Calculated properties

Within LDA, an atomically thin sheet of TiSn4S9Se (space group #8) (1L) is found to have an electron affinity (EA) of 6.00 eV.
Within GGA-PBEsol, Rb5Cl4I(1 1 0) surface (space group #139) (slab thickness = 10.1 Å) is found to have an electron affinity (EA) of 1.42 eV.
Within r²SCAN, Cs2AgIrCl6(1 1 0) surface (space group #225) (slab thickness = 10.7 Å) is found to have an electron affinity (EA) of 5.18 eV.
Li2SrSnSe4(1 0 0) surface (space group #121) (slab thickness = 7.0 Å) was studied in TASK, where its electron affinity (EA) equals 3.57 eV.
An atomically thin sheet of HfSn2Se6 was studied in GGA-PBEsol, where its electron affinity (EA) equals 5.74 eV.
Within HSE, RbZnInAs2(1 0 0) surface (space group #12) (slab thickness = 6.7 Å) is found to have an electron affinity (EA) of 2.95 eV.
A sheet of In3GaSe3S (space group Pmc21) (2 layers) was studied in HISS (remark: doubtful), where its electron affinity (EA) equals 4.26 eV.
Within GGA-PBEsol, copper germanium sulfide(1 0 0) surface (space group #44) (slab thickness = 7.5 Å) is found to have an electron affinity (EA) of 5.05 eV.
An atomically thin sheet of Hf3TiS4Se4 was studied in HSE, where its electron affinity (EA) equals 5.17 eV.
lutetium pyrogermanate(1 1 0) surface (space group #12) (slab thickness = 16.1 Å) was studied in r²SCAN, where its electron affinity (EA) equals 2.92 eV.
Tl2HgSnTe4(1 0 0) surface (space group #121) (slab thickness = 12.6 Å) was studied in r²SCAN, where its electron affinity (EA) equals 4.55 eV.
La2FeAlO6(1 0 0) surface (space group #87) (slab thickness = 5.4 Å) was studied in WC (remark: not the ground state), where its electron affinity (EA) equals 3.87 eV.